Computed values

Calculations on a hydroxyl's O at interstitial H (charge +1) in amorphous InGaZnO4 of low density (5.53 g/cm³) with LAK with a full core hole on r2SCAN geometries (remark: such values missed their lab check; a learned potential made the glass; some sites aren't minima in HSE06; some sites include a lasting rearrangement of the glass) yield an O K-edge XAS onset shift vs. the same atom without the defect (mean of the 7 sites with 1 Ga and 2 Zn nearest neighbors) of 1.86 eV, an average defect-induced shift in the absorption onset of the O K edge, same atom with and without the defect, for the 6 absorbing sites bonded to 2 In of 1.77 eV, an O K-edge XAS onset shift vs. the same atom without the defect (mean of the 5 sites with 2 In and 1 Zn nearest neighbors) of 1.96 eV, an average defect-induced shift in the absorption onset of the O K edge, same atom with and without the defect, for the 3 absorbing sites bonded to 3 In of 1.84 eV, an O K-edge XAS onset shift vs. the same atom without the defect (mean of the 4 sites with 1 In and 1 Ga nearest neighbors) of 1.79 eV and a site-matched ΔE_0 of the O K edge onset relative to the pristine host, averaged over 3 sites bonded to 1 In, 1 Ga and 1 Zn of 1.87 eV.
With LAK with a full core hole on r2SCAN geometries, we obtain for an O atom (neighbours Zn at 1.95 Å (which has 4 O), Zn at 1.99 Å (4 O), In at 2.14 Å (5 O), In at 2.52 Å (6 O); 3.9 Å from the defect) at an O vacancy (charge +2; the missing O was bonded to 4 In; nearest metals In at 2.3 Å, In at 2.4 Å, In at 2.5 Å, In at 2.8 Å and Zn at 3.4 Å) in amorphous In-Zn-O with In:Zn = 2:1 (remark: such values missed their lab check; a learned potential made the glass) a shift in the O K-edge absorption threshold with respect to the same atom without the defect of 0.09 eV and a shift of the intensity-weighted mean energy of the O K-edge absorption vs. the same atom with the defect absent of -0.02 eV.